DFT results

According to r2SCAN+rVV10, the polar Pca2₁ phase of Hf0.5Zr0.5O2 with 6.25 cat.% Mg and compensating vacancies on 3.12% of O sites (zero external stress, random alloy modelled by one Hf15Zr15Mg2O62 SQS) has a mean Bader charge of Mg of 1.77 e, a mean Bader charge of Hf of 2.72 e, a mean Bader charge of Zr of 2.69 e and a mean Bader charge of O of -1.37 e.
According to binary-encounter-Bethe (BEB) theory on Hartree-Fock orbitals with an ωB97M-V threshold, gaseous Nb(NtBu)(NEt2)2 (name: (tert-butylimido)bis(diethylamido)niobium) (remark: not checked against measurements; Hartree-Fock's electronic state may differ from DFT's) has a total electron-impact ionization cross section at 50 eV of 40.4 Å², a total electron-impact ionization cross section at 70 eV of 43.0 Å², a total electron-impact ionization cross section at 100 eV of 42.0 Å², a total electron-impact ionization cross section at 200 eV of 33.4 Å², a total electron-impact ionization cross section at 500 eV of 19.6 Å² and a total electron-impact ionization cross section at 1000 eV of 11.9 Å².
According to LAK on r2SCAN geometries, an O atom (bonded to 1 In and 3 Zn; 3.57 Å from the defect) at interstitial H (charge -1; as H on metal; nearest metals Zn at 1.8 Å, In at 1.8 Å, Ga at 2.3 Å, Zn at 2.6 Å and In at 3.5 Å) in amorphous 3:1:2 indium-gallium-zinc oxide (remark: such values missed their lab check; a learned potential made the glass; usually not the lowest form at this charge) has a quadrupole coupling C_Q of ¹⁷O of -3.52 MHz.
At the r2SCAN level, a Ga atom (bonded to 4 O and 1 H; to 4 O without the defect; 1.85 Å from the defect) at an O vacancy holding two H (charge +2; as one H on metal and a hydroxyl; the missing O was bonded to 2 Ga and 1 Zn; nearest metals Ga at 1.9 Å, Ga at 1.9 Å, Zn at 2.6 Å, In at 3.6 Å and Ga at 3.8 Å) in low-density amorphous InGaZnO4 (5.24 g/cm³) (remark: such values missed their lab check; a learned potential made the glass) shows a quadrupole coupling C_Q of ⁷¹Ga of 26.5 MHz and a field-gradient asymmetry η of 0.36.
At the r2SCAN+rVV10 level, bis(cyclopentadienyl)ruthenium adsorbed on a full inhibitor layer of ethanol (bound by EtOH → C2H5O* + ½ H2; 4.7 per nm²), less one molecule per cell, on bare copper(111) (1.48 nm² surface unit cell) (remark: not checked against measurements) shows a molecular adsorption energy (negative if bound) of -0.72 eV.
According to HSE06 (partly with r2SCAN force constants) + T-matrix and Boltzmann transport, Be on B's site in cubic BAs [F-43m] (charge -1, no free-carrier scattering, 1e20 defects/cm³) (remark: the same calculation in r2SCAN missed its lab check on dopants that give free carriers) has a lattice thermal conductivity at 300 K (free paths limited by boundaries to 20 nm) of 22.2 W/(m K), a lattice thermal conductivity at 300 K (free paths limited by boundaries to 100 nm) of 74.4 W/(m K) and a lattice thermal conductivity at 300 K (free paths limited by boundaries to 1000 nm) of 196 W/(m K).
According to ωB97M-V/C-PCM//B3LYP-D4, the aqueous cleavage of the Si-Cl bond of Si(OSiH3)2(OH)-Cl (a cluster model of SiO2 with leftover Cl) by water (direct reaction in pure water with no adduct, 3 more waters included explicitly, alternative to the lowest route found) (remark: this method missed its lab check) has a Gibbs energy barrier at 25 °C (largest rise from the reactants or any minimum reached first) of 47.3 kJ/mol.
At the r2SCAN level, Cl_O in an amorphous-HfO2 stack with Ti3AlC(001) electrodes on both sides (mixed Al/Hf site (1 Al, 2 Hf), 1.9 Å from the electrode's outermost plane at interface 1, 7.2×10¹³ cm⁻²) (remark: one site in one model) shows a number of Bader electrons that the electrode gains from the defect of 0.20, a length of the Cl atom's shortest bond, to Al of 2.24 Å and a Bader charge of the Cl atom of -0.90 e.
According to CCSD(T)//ωB97X-D3(BJ), the gas-phase dissociative electron attachment e⁻ + SO2Br2 → SOBr2 + O⁻ (remark: not checked against measurements) has a thermochemical threshold energy at 0 K of 2.53 eV.
At the scalar-relativistic LDA level, an isolated neutral Ga–Ru atom pair (lowest-energy electronic solution found, classical scattering integral over the repulsive part of the pair potential, energy as ECM) (remark: not checked against measurements) shows a momentum-transfer cross section (at 100 eV) of 4.16 Å², a momentum-transfer cross section (at 300 eV) of 2.64 Å², a momentum-transfer cross section (at 1000 eV) of 1.45 Å² and a momentum-transfer cross section (at 3000 eV) of 0.789 Å².
At the rev-vdW-DF2//r2SCAN+rVV10 level, the reaction O(surface) + 2 HF(g) → 2 F(surface) + H2O(g) on fluorinated bixbyite In2O3(111) with 3.4 bridging F/nm², after substituting 2 F for each of 2.3 O/nm² (surface unit cell of 1.78 nm²) (remark: not checked against measurements; a rebuilt layer, which a real surface needn't reach) shows a mean reaction energy (from zero up to this coverage) of -1.19 eV and a mean reaction energy (from 1.7 per nm² up to this coverage) of -1.17 eV.
At the ωB97M-V//r2SCAN+rVV10 level, the reaction Si-H* + SiCl4 → Si-Cl* + SiHCl3 on hydrogen-terminated silicon (110) surface with one H atom on each topmost Si (1.25 nm² surface unit cell) (remark: r2SCAN+rVV10 missed its lab check on barriers) shows an activation barrier (from the adsorbed state) of 2.12 eV and a transition-state energy (relative to the separated reactants) of 1.76 eV.
According to rev-vdW-DF2 on r2SCAN+rVV10 geometries, an isolated F atom on suspended pristine monolayer h-BN (at the transition state for permeation) (remark: bonds of the sheet break open) has a net spin moment of 1 μB.
According to scalar-relativistic LDA, an isolated pair of neutral K and As atoms (lowest electronic state found, relative to the separate atoms) (remark: not checked against measurements) has an interaction energy (0.5 Å apart) of 1178.7 eV, an interaction energy (0.6 Å apart) of 645.7 eV, an interaction energy (0.7 Å apart) of 388.0 eV, an interaction energy (0.8 Å apart) of 250.1 eV, an interaction energy (0.9 Å apart) of 165.0 eV and an interaction energy (1 Å apart) of 109.1 eV.
At the ωB97X-D3(BJ) level, gaseous S3⁻ (doublet, anion of: trisulfur) shows a S-S bond length of 1.973 Å and a S-S-S angle of 114 degrees.
According to RPBE on r2SCAN+rVV10 geometries, one W atom on free-standing monolayer 1H-WS2 with a vacancy of one W and all its six S neighbours (remark: not checked against measurements; the empty opening is metastable; assumes that the spin changes freely; leaving the opening costs more) has a barrier to pass through the sheet from where it lands of 0.43 eV.
At the ωB97M-V/SMD//B3LYP-D4 with no outer waters level, the aqueous conversion of [Ce(SO4)2(H2O)6]⁻ (tricapped trigonal prismatic, doublet, ligand bound by 3 sulfuryl O) to [Ce(SO4)2(H2O)7]⁻ (capped square antiprismatic, doublet, ligand bound by 2 sulfuryl O) (balanced by liquid water; ligand, in any protonation state: sulfate) (remark: not checked against measurements) shows a standard Gibbs energy change at 25 °C of 17.0 kJ/mol.
At the r2SCAN level, Zr on Si's site in 3C-SiC [F-43m] (neutral) shows an on-site force constant of Zr (in any direction) of 26.2 eV/Å².
According to harmonic transition-state theory on rev-vdW-DF2, CHCC(O)CHCCC(ads) → CHCC(O)CHC(ads) + C2(ads) on Ir(211) (remark: this method missed its lab check on barriers) has a log10 of the forward rate constant in s⁻¹ (200 °C) of 1.7, a log10 of the forward rate constant in s⁻¹ (300 °C) of 3.8, a log10 of the forward rate constant in s⁻¹ (400 °C) of 5.2 and a log10 of the backward rate constant in s⁻¹ (300 °C, per site at unit coverages) of -2.6.
At the HSE06 on r2SCAN geometries level, an O atom (bonded to 1 Ga and 3 Zn at 1.92 to 2.11 Å) in amorphous In-Ga-Zn oxide (In:Ga:Zn = 1:3:6) (defect-free, quenched sample 2) (remark: such values missed their lab check; a learned potential made the glass) shows a quadrupole coupling C_Q of ¹⁷O of 3.51 MHz.
At the HSE06 (relaxed in HSE06) level, one N atom replacing one O atom in amorphous In-Zn oxide (In:Zn atomic ratio 1:2) (where the host O had one 1.96 Å bond to Zn and three bonds to In of 2.22, 2.23 and 2.26 Å) (remark: a learned potential made the glass; not checked against measurements, and a related check on crystals missed; the RPA puts such levels lower in energy; one site in one model) shows a transition level below conduction band (+1/-1) of 0.88 eV.
At the PBEsol level, an N vacancy in a stack of monoclinic ZrO2(010) between TiN(001) electrodes (in the electrode's outer plane at interface 1, at a site bonded to 5 Ti, 9.2×10¹³ per cm²) (remark: one site in one model; not checked against measurements) shows a formation energy at the electrode's Fermi level (against N2 molecules) of 2.60 eV.
According to r2SCAN + Boltzmann transport with a constant relaxation time, CrB-type strontium monogermanide (r²SCAN geometry, c < a < b setting) (remark: this method missed its lab check on Hall coefficients for a constant mean free path; so anisotropic that a polycrystal's value can lie far from the mean) has an ordinary weak-field Hall coefficient at 295 K (negative if electron-like) (field along a) of -7.42 ×10⁻¹⁰ m³/C, an ordinary weak-field Hall coefficient at 295 K (negative if electron-like) (field along b) of 12.3 ×10⁻¹⁰ m³/C, an ordinary weak-field Hall coefficient at 295 K (negative if electron-like) (field along c) of -9.83 ×10⁻¹⁰ m³/C and an ordinary weak-field Hall coefficient at 295 K (negative if electron-like) (averaged over directions) of -1.64 ×10⁻¹⁰ m³/C.
According to optB88-vdW//PBE0-D3(BJ), the gas-phase reaction CH3C(NH)NH2 → CH3CN + NH3 (remark: not checked against measurements) has a reaction enthalpy at 298 K of 40.0 kJ/mol.
At the B2GP-PLYP-D3(BJ)//ωB97X-D3(BJ) level, the gas-phase monomerization of [InBr3]2 (remark: not checked against measurements) shows a bond dissociation energy at 0 K of 1.34 eV.
According to HSE06, the O vacancy in rutile germanium dioxide (q = +2) (remark: a lower structure may have been missed; this charge state may not be the stable one) has a distance from the vacant site to Ge (the 2 nearest Ge) of 2.11 Å, a distance from the vacant site to Ge (the 3rd nearest Ge) of 2.15 Å and a distance from the vacant site to O (the nearest O) of 2.25 Å.
According to harmonic transition-state theory on optB88-vdW//rev-vdW-DF2, the CH2CH(CH)O + O → CH2CH(C)O + OH reaction with all species adsorbed on Mo(111) (remark: the same calculation in rev-vdW-DF2 missed its lab check on barriers) has a log10 of the forward rate constant in s⁻¹ (200 °C, per site at unit coverages) of 1.7, a log10 of the forward rate constant in s⁻¹ (300 °C, per site at unit coverages) of 3.7, a log10 of the forward rate constant in s⁻¹ (400 °C, per site at unit coverages) of 5.1 and a log10 of the backward rate constant in s⁻¹ (300 °C, per site at unit coverages) of 3.1.
According to HSE06-D3//r2SCAN+rVV10, AlMe2Cl adsorbed on α-cristobalite SiO2(101) with 4.9 OCH3 per nm² (non-dissociative adsorption, θ = 0.61 nm⁻²) (remark: not checked against measurements; distant slab atoms move, so it may depend on the cell's size; at best metastable, as a reacted form is lower in r2SCAN+rVV10) has an adsorption energy (against half a free [AlMe2Cl]2 molecule) of -0.49 eV.
At the r2SCAN + T-matrix and Boltzmann transport level, S on a lattice site in cubic diamond (carbon) (uncharged defects, concentration 1×10^20 cm^-3) (remark: this method missed its lab check) shows a lattice thermal conductivity at 300 K (with only the defect's mass change) of 944 W/(m K) and a lattice thermal conductivity at 300 K (with only the defect's force-constant change) of 527 W/(m K).
At the r2SCAN level, an O atom (bonded to 1 In and 3 Zn; 2.87 Å from the defect) at an O vacancy (charge 0; the missing O was bonded to 1 In and 3 Zn; nearest metals In at 1.7 Å, Zn at 1.8 Å, Zn at 1.9 Å, Zn at 2.3 Å and Zn at 3.4 Å) in amorphous oxide of In and Zn in the atomic ratio 1:3 (remark: such values missed their lab check; a learned potential made the glass) shows a quadrupole coupling C_Q of ¹⁷O of -2.25 MHz and a field-gradient asymmetry η of 0.71.
According to HSE06, interstitial H near the interface of amorphous SiO2 on amorphous InGaZnO4 (4.0 Å into the amorphous InGaZnO4 from interface 2, bonded to 1 O at charge +1, bonded to 1 Ga at charge -1) (remark: one site in one model) has a net spin moment (charge state -1) of 0.00 μB, a length of the H atom's shortest bond, to Ga (charge state -1) of 1.536 Å and an intrinsic atomic orbital (IAO) charge of the H atom (charge state -1) of -0.18 e.
At the B3LYP-D4/C-PCM with no outer waters level, aqueous [In(H2O)6]³⁺ (octahedral, singlet) shows a highest harmonic wavenumber of 3789 cm-1.